We ran PBEsol on SrPdAl3 (I4mm) and found that its average volume per atom is 20.5 Å^3/atom.